compound; case; theory; result
gaseous Al(NCO)3; -; PBE0-D3(BJ); "d(Al-N), centre to ligand 1.743 angstrom; partial charge on the central Al from IAO population analysis 1.44 e; QTAIM charge on the central Al 2.53 e"
aqueous-phase Al(OH)2(H2O)-NHAl(OH)2(H2O); before any attack on the bond shown by the dash, its lowest tautomer has a proton moved; B3LYP-D4/C-PCM; aluminum–nitrogen separation along the bond to the leaving group 1.929 angstrom